DFT results

formula; space group; observed; functional; result
Al2AgSc; P4/mmm; -; r²SCAN; resistivity times mean free path along worst axis 11.4 ×10⁻¹⁶ Ω m²
Ag6Y5Ba; Cmmm; -; r²SCAN; "plasma frequency 3.76 eV; rms Fermi velocity 4.67 ×10⁵ m/s; resistivity times mean free path 17.2 ×10⁻¹⁶ Ω m²; lowest plasma frequency 3.61 eV; highest plasma frequency 4.01 eV; resistivity times mean free path along best axis 15.3 ×10⁻¹⁶ Ω m²"
CaZrPt2Ga2; P-3m1; -; r²SCAN; "electrons per atom (filled shells, Ga 4p) 2.5; band centre from the Fermi level (filled shells, Ga 4p) -2.71 eV"
orthorhombic lanthanum scandate; Pnma; -; r²SCAN; "mean Bader basin volume (La) 18.1 Å³; mean Bader basin volume (Sc) 8.1 Å³; mean Bader basin volume (O) 13.5 Å³"
Zn6Pt5Pd; P2/m; -; r²SCAN; volume 14.1 Å³/atom
GaIn4AgSe8; P-42m; -; r2SCAN+rVV10; bulk modulus 34 GPa
TiRhP; P-62m; -; r²SCAN; mean interband ε2 from 800 to 2500 nm 40
pinchite (Hg5O4Cl2); -; density = 9.5 g/cm³ (pinchite, natural mineral specimen, specific gravity); r²SCAN; "energy above hull 0.0 meV/atom; cohesive energy 2.01 eV/atom; density 8.93 g/cm³; formation energy with spin-orbit coupling -0.527 eV/atom"